First-principles data

bare (101̄0)-oriented AlN surface, ordered monolayer of the carboxylic acid C13H23F3O2 (R-COOH → RCOO* + H*, R = 12,12,12-trifluorododecyl, H* on a surface anion), packing density 3.24 molecules/nm², 1 per supercell
functional: BEEF-vdW on rev-vdW-DF2 geometries
remark: this kind of calculation missed its lab check; such changes were mostly too negative
work function change upon coating (vacuum level shift, no band bending): -0.56 eV

pristine Ni(111), ordered monolayer of the carboxylic acid C12H25NO2 (R-COOH → RCOO* + ½ H2, R = 11-aminoundecyl), packing density 5.5 molecules/nm², 2 per supercell
functional: r2SCAN+rVV10 on rev-vdW-DF2 geometries
remark: this kind of calculation missed its lab check; such changes were mostly too negative
work function shift ΔΦ on coating: -2.17 eV

pristine Cu(100), ordered monolayer of the carboxylic acid C12H22O2 (R-COOH → RCOO* + ½ H2, R = undec-10-enyl), packing density 4.51 molecules/nm², 2 per supercell
functional: rev-vdW-DF2
remark: this kind of calculation missed its lab check; such changes were mostly too negative
work function shift ΔΦ on coating: -0.41 eV

bare (110)-oriented RuAl surface, ordered monolayer of the thiol C4H10S (R-SH → RS* + ½ H2, R = butyl), packing density 3.19 molecules/nm², 2 per supercell
functional: BEEF-vdW on rev-vdW-DF2 geometries
remark: this kind of calculation missed its lab check; r2SCAN+rVV10's magnetism here may be an artefact; such changes were mostly too negative
work function shift ΔΦ on coating: -1.05 eV

pristine Ir(111), ordered monolayer of the carboxylic acid C13H23F3O2 (R-COOH → RCOO* + ½ H2, R = 12,12,12-trifluorododecyl), packing density 3.14 molecules/nm², 1 per supercell
functional: optB88-vdW on rev-vdW-DF2 geometries
remark: this kind of calculation missed its lab check; such changes were mostly too negative; noisy by about 0.05 eV
work function shift ΔΦ on coating: -1.22 eV

clean monoclinic ZrO₂(001), ordered monolayer of the alcohol C8H18O (R-OH → RO* + H*, R = octyl, H* on a surface anion), packing density 3.73 molecules/nm², 1 per supercell
functional: optB88-vdW on rev-vdW-DF2 geometries
remark: this kind of calculation missed its lab check; such changes were mostly too negative; the surface may rebuild to a lower form
work function change upon coating (vacuum level shift, no band bending): -1.17 eV

pristine Co(0001), ordered monolayer of the carboxylic acid C7HF5O2 (R-COOH → RCOO* + ½ H2, R = pentafluorophenyl), packing density 3.81 molecules/nm², 2 per supercell
functional: r2SCAN+rVV10 on rev-vdW-DF2 geometries
remark: this kind of calculation missed its lab check; such changes were mostly too negative
work function shift ΔΦ on coating: 0.07 eV

adsorbate-free α-Al₂O₃(0001), ordered monolayer of the carboxylic acid C19H38O2 (R-COOH → RCOO* + H*, R = octadecyl, H* on a surface anion), packing density 2.56 molecules/nm², 1 per supercell
functional: r2SCAN+rVV10 on rev-vdW-DF2 geometries
remark: this kind of calculation missed its lab check; such changes were mostly too negative
work function change upon coating (vacuum level shift, no band bending): -0.92 eV

bare (101̄0)-oriented GaN surface, ordered monolayer of the phosphonic acid C4H11O3P (R-PO(OH)2 → RPO3H* + H*, R = butyl, H* on a surface anion), packing density 3.04 molecules/nm², 1 per supercell
functional: rev-vdW-DF2
remark: this kind of calculation missed its lab check; such changes were mostly too negative; protons moved, so the layer isn't quite the equation's product
work function change upon coating (vacuum level shift, no band bending): 0.44 eV

unpassivated (110) face of rutile-structured SnO₂, ordered monolayer of the phosphonic acid C7H9O3P (R-PO(OH)2 → RPO3H* + H*, R = benzyl, H* on a surface anion), packing density 3.11 molecules/nm², 2 per supercell
functional: rev-vdW-DF2
remark: this kind of calculation missed its lab check; sensitive to the slab's thickness; such changes were mostly too negative; a proton has passed between the heads, so the equation gives their average form
work function change upon coating (vacuum level shift, no band bending): -1.54 eV

4H-SiC(0001), with one OH on each top Si atom, ordered monolayer of the silanetriol C11H26O4Si (O-H* + R-Si(OH)3 → O-Si(OH)2R* + H2O, R = 11-hydroxyundecyl), 4.07 molecules per nm², 1 per cell
functional: optB88-vdW on rev-vdW-DF2 geometries
remark: this kind of calculation missed its lab check; on the hexagonally stacked one of this polytype's two terraces; such changes were mostly too negative; the silanes aren't cross-linked; the uncoated slab has two close forms, which differ in work function
work function change upon coating (vacuum level shift, no band bending): 0.71 eV

pristine Ag(111), ordered monolayer of the carboxylic acid C12H24O3 (R-COOH → RCOO* + ½ H2, R = 11-hydroxyundecyl), packing density 3.97 molecules/nm², 2 per supercell
functional: rev-vdW-DF2
remark: this kind of calculation missed its lab check; such changes were mostly too negative
work function shift ΔΦ on coating: -0.51 eV

bare Pt(111), ordered monolayer of the phosphonic acid C11H25O4P (R-PO(OH)2 → RPO3H* + ½ H2, R = 11-hydroxyundecyl), 3.75 molecules per nm², 1 per cell
functional: r2SCAN+rVV10 on rev-vdW-DF2 geometries
remark: this kind of calculation missed its lab check; such changes were mostly too negative
work function shift ΔΦ on coating: -1.30 eV

pristine Au(111), ordered monolayer of the carboxylic acid C13H23F3O2 (R-COOH → RCOO* + ½ H2, R = 12,12,12-trifluorododecyl), packing density 3.43 molecules/nm², 1 per supercell
functional: optB88-vdW on rev-vdW-DF2 geometries
remark: this kind of calculation missed its lab check; such changes were mostly too negative; noisy by about 0.05 eV; without the herringbone reconstruction
work function shift ΔΦ on coating: 0.07 eV

unpassivated (110) face of rutile-structured TiO₂, ordered monolayer of the thiol C11H24OS (R-SH → RS* + H*, R = 11-hydroxyundecyl, H* on a surface anion), packing density 2.61 molecules/nm², 1 per supercell
functional: BEEF-vdW on rev-vdW-DF2 geometries
remark: this kind of calculation missed its lab check; sensitive to the slab's thickness; such changes were mostly too negative
work function change upon coating (vacuum level shift, no band bending): -1.28 eV

bare Re(0001), ordered monolayer of the carboxylic acid C5H10O2 (R-COOH → RCOO* + ½ H2, R = butyl), 3.81 molecules per nm², 1 per cell
functional: optB88-vdW on rev-vdW-DF2 geometries
remark: this kind of calculation missed its lab check; such changes were mostly too negative; noisy by about 0.05 eV
work function shift ΔΦ on coating: -1.36 eV

clean monoclinic WO₃(001), ordered monolayer of the phosphonic acid C6H6F9O3P (R-PO(OH)2 → RPO3H* + H*, R = 1H,1H,2H,2H-perfluorohexyl, H* on a surface anion), packing density 3.69 molecules/nm², 2 per supercell
functional: optB88-vdW on rev-vdW-DF2 geometries
remark: this kind of calculation missed its lab check; such changes were mostly too negative; protons moved, so the layer isn't quite the equation's product
work function change upon coating (vacuum level shift, no band bending): -0.31 eV

pristine Al(111), ordered monolayer of the phosphonic acid C12H27O3P (R-PO(OH)2 → RPO3H* + ½ H2, R = dodecyl), packing density 3.63 molecules/nm², 1 per supercell
functional: rev-vdW-DF2
remark: this kind of calculation missed its lab check; such changes were mostly too negative; a thicker slab binds a little more weakly
work function shift ΔΦ on coating: -1.70 eV

bare (100)-oriented TiN surface, ordered monolayer of the alkyne C8H6 (R-C≡CH → RCC* + ½ H2, R = phenyl), packing density 4.48 molecules/nm², 2 per supercell
functional: BEEF-vdW on rev-vdW-DF2 geometries
remark: this kind of calculation missed its lab check; such changes were mostly too negative
work function shift ΔΦ on coating: 1.00 eV

bare (100)-oriented ZrN surface, ordered monolayer of the carboxylic acid C7H6O2 (R-COOH → RCOO* + ½ H2, R = phenyl), packing density 3.18 molecules/nm², 1 per supercell
functional: BEEF-vdW on rev-vdW-DF2 geometries
remark: this kind of calculation missed its lab check; such changes were mostly too negative
work function shift ΔΦ on coating: -0.03 eV

bare Ta(110), ordered monolayer of the alkyne C6H10 (R-C≡CH → RCC* + ½ H2, R = butyl), 5.21 molecules per nm², 2 per cell
functional: rev-vdW-DF2
remark: this kind of calculation missed its lab check; such changes were mostly too negative
work function shift ΔΦ on coating: -0.90 eV

bare wurtzite ZnO(10-10), ordered monolayer of the carboxylic acid C13H26O2 (R-COOH → RCOO* + H*, R = dodecyl, H* on a surface anion), 4.47 molecules per nm², 3 per cell
functional: optB88-vdW on rev-vdW-DF2 geometries
remark: this kind of calculation missed its lab check; such changes were mostly too negative
work function change upon coating (vacuum level shift, no band bending): -0.56 eV

bare (100)-oriented MgO surface, ordered monolayer of the thiol C8H18S (R-SH → RS* + H*, R = octyl, H* on a surface anion), packing density 3.79 molecules/nm², 1 per supercell
functional: optB88-vdW on rev-vdW-DF2 geometries
remark: this kind of calculation missed its lab check; such changes were mostly too negative; protons moved, so the layer isn't quite the equation's product
work function change upon coating (vacuum level shift, no band bending): -0.97 eV

pristine W(110), ordered monolayer of the thiol C11H25NS (R-SH → RS* + ½ H2, R = 11-aminoundecyl), packing density 4.72 molecules/nm², 1 per supercell
functional: BEEF-vdW on rev-vdW-DF2 geometries
remark: this kind of calculation missed its lab check; such changes were mostly too negative
work function shift ΔΦ on coating: -2.90 eV

pristine Ti(0001), ordered monolayer of the amine C12H27N (R-NH2 → RNH2*, R = dodecyl), packing density 3.85 molecules/nm², 2 per supercell
functional: rev-vdW-DF2
remark: this kind of calculation missed its lab check; r2SCAN+rVV10's magnetism here may be an artefact; such changes were mostly too negative; without spin, though the layer may be magnetic
work function shift ΔΦ on coating: -2.42 eV

bare Nb(110), ordered monolayer of the amine C8H19N (R-NH2 → RNH2*, R = octyl), 4.34 molecules per nm², 1 per cell
functional: r2SCAN+rVV10 on rev-vdW-DF2 geometries
remark: this kind of calculation missed its lab check; such changes were mostly too negative
work function shift ΔΦ on coating: -2.78 eV

bare Mo(110), ordered monolayer of the alcohol C8H18O (R-OH → RO* + ½ H2, R = octyl), 4.77 molecules per nm², 1 per cell
functional: r2SCAN+rVV10 on rev-vdW-DF2 geometries
remark: this kind of calculation missed its lab check; such changes were mostly too negative
work function shift ΔΦ on coating: -2.19 eV

bare (110)-oriented NiAl surface, ordered monolayer of the phosphonic acid C11H23O3P (R-PO(OH)2 → RPO3H* + ½ H2, R = undec-10-enyl), packing density 3.46 molecules/nm², 2 per supercell
functional: optB88-vdW on rev-vdW-DF2 geometries
remark: this kind of calculation missed its lab check; such changes were mostly too negative; noisy by about 0.05 eV
work function shift ΔΦ on coating: -1.44 eV

bare (110)-oriented RuO₂ surface, ordered monolayer of the carboxylic acid C19H38O2 (R-COOH → RCOO* + H*, R = octadecyl, H* on a surface anion), packing density 2.55 molecules/nm², 1 per supercell
functional: BEEF-vdW on rev-vdW-DF2 geometries
remark: this kind of calculation missed its lab check; r2SCAN+rVV10's magnetism here may be an artefact; such changes were mostly too negative; without spin, though the layer may be magnetic
work function shift ΔΦ on coating: -0.88 eV

clean β-Ga₂O₃ (010) surface, ordered monolayer of the amine C10H6F17N (R-NH2 → RNH2*, R = 1H,1H,2H,2H-perfluorodecyl), packing density 2.91 molecules/nm², 2 per supercell
functional: BEEF-vdW on rev-vdW-DF2 geometries
remark: this kind of calculation missed its lab check; such changes were mostly too negative
work function change upon coating (vacuum level shift, no band bending): -1.33 eV